Simulation summary

formula & case & method & remark & ionization energy [eV] \\
\hline
SnGe3S2Se2 & 2D sheet & HSE06 & doubtful & 5.05 \\
ordered Sb2Se2.5S0.5 & 2D sheet, uniaxial strain of +1.6% in the sheet plane, transverse to the shortest primitive vector, no Poisson relaxation & PBE0@PBE & - & 6.33 \\
germanium(II) iodide (GeI2) & 2D sheet & PBE0@PBE & - & 6.78 \\
SnSSe & 2D sheet, in-plane εxx = εyy = +1% & PBE & - & 6.08 \\
tin(IV) oxide (SnO2) & 2D sheet & PBE & - & 8.33 \\
ordered AlSe0.5S0.5 & 2D sheet, in-plane εxx = εyy = -1% & r2SCAN & - & 6.25 \\
BiPTa2O4S4 & 2D sheet & PBEsol & doubtful & 6.30 \\
In2TeSe & sheet, +3% biaxial strain in its plane & HSE06 & doubtful & 6.20 \\
VPO3 & 2D sheet & HSE06 & doubtful & 5.59 \\
SnPtS4 & 2D sheet, in-plane εxx = εyy = +1% & HSE06@PBE & - & 6.80 \\
MoSSe & 2D sheet, uniaxial strain of +1.6% in the sheet plane, transverse to the shortest primitive vector, no Poisson relaxation & LDA & doubtful & 6.27 \\
InS & sheet, -1% biaxial strain in its plane & LDA & - & 5.93 \\
germanium(II) selenide (GeSe) & 2D sheet, in-plane εxx = εyy = +6% & PBEsol & - & 5.32 \\
La2O2Bi2Se3S & 2D sheet & LDA & doubtful & 5.38 \\
ordered W0.5Mo0.5S2 & 2D sheet & LDA & - & 6.06 \\
BiScTe3 & sheet & PBE & doubtful & 4.83 \\